DFT results

n = 2 Ruddlesden–Popper Sr3Ti2O7 / r²SCAN / calculated band gap E_g: 2.3 eV [experimental value: band gap = 3.2 eV (layered perovskite)]
Ga4NPAs2 (space group P3m1, no. 156), external pressure of 2 GPa / TM / atomic volume: 19 Å3/atom
Al2PAs (space group P-4m2, no. 115) / r²SCAN / lowest ω_opt(Γ) (< 0 if imaginary): 94.58 1/cm
Ni2Fe2Co2Pd (space group Cm, no. 8), R3m configuration, 25% heteroatomic pairs / PBEsol / net magnetic moment μ: 1.4 Bohr magnetons per atom
TiPtSe2Te2 (space group P3m1, no. 156), +3% axial strain in the [1-100] direction / MS-B86bl / density of states N(E) averaged over approximately E_F ± 0.2 eV: 0.353 states/eV per atom
TiNi5 (space group F-43m, no. 216) / PBEsol / calculated band gap E_g: 0.0 eV
BaPtCdGa2 (space group I-4m2, no. 119), -0.75% axial strain in the [110] direction / r²SCAN / atomic volume: 23 Å3/atom
Li3CrH6 (space group C2/m, no. 12) / GAM / net magnetic moment μ: 0.3 Bohr magnetons per atom